Calculated properties

cobalt(II) oxide (CoO) (#131) was studied in r2SCAN+U, where its formation energy equals -1.03 eV/atom. Experimentally, CoO (Fm-3m) has a formation enthalpy of -237.9 kJ/mol.

Within r²SCAN, In3C2F (#2) is found to have a formation energy of -0.59 eV/atom.